NbW3Se8 (P-6m2), neutral W vacancy (site 2 of 2), 36-atom cell, from the pure elements
functional: optB88-vdW
remark: doubtful: it includes the strain energy of another functional's geometry
energy of formation: 4.50 eV

ordered Ge1.5Si1.5N4 (R-3m), Va_Si× defect (6-fold site), 28-atom supercell, referenced to the pure elements
functional: PBE+D3(BJ)
remark: doubtful: it includes the strain energy of another functional's geometry
energy of formation: 9.65 eV

Ni2SbTe2 (P63/mmc), Va_Te× defect, 30-atom supercell, referenced to the pure elements
functional: r2SCAN+rVV10
remark: doubtful: it includes the strain energy of another functional's geometry
energy of formation: 1.93 eV

TiNbRu4Al2 (R-3m), Ru_Al× defect, 32-atom supercell, referenced to the pure elements
functional: r2SCAN+SOC
remark: doubtful: it includes the strain energy of another functional's geometry
energy of formation: 2.74 eV

orthorhombic copper monotelluride, Va_Cu× defect, Te-rich environment, 32 atoms per supercell
functional: r2SCAN+D3(BJ)
energy of formation: 0.24 eV

ordered Ge0.5Si0.5O2 (P21/c), Va_Si× defect, 36-atom supercell, referenced to the pure elements
functional: revTPSS
remark: doubtful: it includes the strain energy of another functional's geometry
energy of formation: 14.70 eV

ordered Zr0.75Ti0.25O2 (I-42m), Zr_i× defect, 24-atom supercell, referenced to the pure elements
functional: PBEsol
energy of formation: 1.69 eV

Sn3Ge4Si5 (P3m1), Va_Si× defect (site 2 of 5), 36-atom supercell, referenced to the pure elements
functional: r2SCAN
energy of formation: 1.52 eV